First-principles data

In3GaSe4 [P-1, no. 2] by SCAN+rVV10 => calculated largest gap near EF 0.296 eV, calculated gap between the highest occupied and lowest unoccupied levels 0.296 eV
Ba2TaS2Se2 [I4/mmm, no. 139], (001) facet, film thickness 16.1 Å by DFT-r2SCAN => E_surf 0.3 J/m²
Nb2Sn3 [Cmce, no. 64], (001) facet, film thickness 7.1 Å by HISS (remark: doubtful: it includes the strain energy of another functional's geometry) => E_surf 1.5 J/m²
Ag5In2Sn [Pmmm, no. 47] by DFT-r2SCAN => formation energy from the elements 0.0 eV per atom
Ba2AuSi [R3m], (11-20) surface, 6.7 Å film by DFT-HSE06 => mean density of states in a window of roughly ±0.2 eV centred on EF 0.426 states/eV per atom
V2MnCo9 [P4/mmm] by rMGGAC (remark: doubtful) => mean density of states in a window of roughly ±0.4 eV centred on EF 0.870 states/eV per atom, spin polarisation near the Fermi level -1.27 %, highest spin moment of any atom 3.181 μB
MgLaZnIn2 [I-4m2, no. 119], (100) facet, film thickness 9.0 Å by DFT-HSE06 => mean density of states in a window of roughly ±0.2 eV centred on EF 0.529 states/eV per atom
Na3CrO4 [I-42m, no. 121], (100) facet, film thickness 12.5 Å by DFT-r2SCAN => mean density of states in a window of roughly ±0.2 eV centred on EF 0.310 states/eV per atom, spin polarisation near the Fermi level 100 %, highest spin moment of any atom 1.156 μB
Ba2Ca2SbBiS [I4mm, no. 107], N at the S position (NS), sublattice concentration 1/5 by DFT-PBEsol => calculated largest gap near EF 0.421 eV, calculated gap between the highest occupied and lowest unoccupied levels 0.000 eV
Pb2Si7Ge [Cm] by DFT-PBEsol => formation energy from the elements 0.2 eV per atom
MgWRh2 [P4/mmm, no. 123], (110) facet, film thickness 4.0 Å by DFT-r2SCAN => E_vac − EF 4.5 eV
Au3Cu [Pmmm], (110) surface, 4.1 Å film by vdW-DF-cx (remark: doubtful: it includes the strain energy of another functional's geometry) => E_surf 1.7 J/m²
Ru3CuAl6 [C2, no. 5], Fe at the Cu position (FeCu), sublattice concentration 1/4 by DFT-HSE06 => substitutional energy 0.2 eV
V4N5 [I4/m, no. 87] by PBEsol+DMFT => long-time d-shell moment in the paramagnet (maximum over sites) 0.165 μB, maximum instantaneous local moment of a d shell 1.656 μB, quasiparticle mass renormalisation 1.283
Mg5Rh4Ga2 [P-1, no. 2], (001) facet, film thickness 14.9 Å by DFT (LDA) => mean density of states in a window of roughly ±0.2 eV centred on EF 0.353 states/eV per atom
Rb2MoO2S2 [C2/c, no. 15], (001) facet, film thickness 12.7 Å by r2SCAN+SOC => ionization potential 5.9 eV
Ta3Cu [Pm-3n, no. 223] by DFT-r2SCAN => mean density of states in a window of roughly ±0.4 eV centred on EF 1.101 states/eV per atom
Ti2NbSi6 [C222], neutral Nb-on-Si antisite (10-fold site), 36-atom cell by DFT-PBEsol => mean density of states in a window of roughly ±0.4 eV centred on EF 0.388 states/eV per atom
Ta6W5Al [Immm], (001) surface, 13.6 Å film by DFT-PBEsol => mean density of states in a window of roughly ±0.2 eV centred on EF 0.747 states/eV per atom
Sc7GaN8 [C2/m, no. 12], neutral vacant Sc site (VSc) (site 4 of 4), 32-atom supercell, elemental reference states by DFT-PBEsol (remark: doubtful) => formation energy 9.4 eV
Pb2Cd2S3Se [R-3m], Te substituting for Se, 1 in 4 by PET-OMAD-S (machine-learned potential) => substitutional energy 0.6 eV
TbNi2P2 [I4/mmm, no. 139] by PBEsol+SOC => calculated energy band gap 0.0 eV
Ba2MgMoO6 [Fm-3m], Sb substituting for Mg, 1 in 4 by DFT-HSE06 (remark: doubtful: it includes the strain energy of another functional's geometry) => substitutional energy 5.2 eV
Ca2MnNi4Ge3 [C222], Sr substituting for Ca, 1 in 6 by DFT-PBEsol (remark: not the ground state) => mean density of states in a window of roughly ±0.4 eV centred on EF 0.709 states/eV per atom, spin polarisation near the Fermi level -4.24 %, total spin magnetic moment of the cell 10.81 μB, highest spin moment of any atom 3.345 μB
Hf2ZrAl [P4/mmm, no. 123], neutral Hf antisite on the Zr site (HfZr), cell size N_atoms = 32 by DFT-r2SCAN => mean density of states in a window of roughly ±0.4 eV centred on EF 0.770 states/eV per atom
NdNi2P2 [I4/mmm, no. 139], (100) facet, film thickness 3.9 Å by MS-PBEl => mean density of states in a window of roughly ±0.2 eV centred on EF 0.920 states/eV per atom, spin polarisation near the Fermi level 62.17 %, highest spin moment of any atom 3.019 μB
Al4N3P [Pm], neutral F interstitial, 32-atom cell by DFT-HSE06 (remark: doubtful) => calculated largest gap near EF 1.384 eV, total spin magnetic moment of the cell 0.000 μB, highest spin moment of any atom 0.000 μB
Mg3AgIn12 [P4/mmm, no. 123], Ga at the In position (GaIn) (site 2 of 5), Ga doping level: 8.33% by TM => mean density of states in a window of roughly ±0.4 eV centred on EF 0.389 states/eV per atom
La3BiS2 [P-3m1, no. 164] by DFT-HSE06 => calculated energy band gap 0.0 eV
Sr2Au [Pnnm, no. 58], (001) facet, film thickness 4.5 Å by DFT-r2SCAN => E_surf 0.6 J/m²
EuPt4In [F-43m, no. 216] by DFT-r2SCAN => mean density of states in a window of roughly ±0.4 eV centred on EF 1.435 states/eV per atom, spin polarisation near the Fermi level 75.08 %, highest spin moment of any atom 6.376 μB
Sc5Ru4Rh [P4/mmm, no. 123] by PET-MAD-S 1.6 (machine-learned potential) => softest optical mode frequency at q = 0 (negative if unstable) 49.91 cm⁻¹